Calculated properties

rev-vdW-DF2//r²SCAN+rVV10 run on Si(100)-(2×1), with one Cl on each dimer atom, etch step H(g) → H (on its neighbour Si), with the surface's Si-Si parted (the first reaction of H• near the Si-Si back bond of (*Si)2(*SiCl)SiCl), 1.18 nm² cell (remark: not checked against measurements) finished: adsorption energy E_ads prior to reaction, with negative values for exothermic adsorption = -0.07 eV, ΔE_rxn (separated reactants → product) = -1.11 eV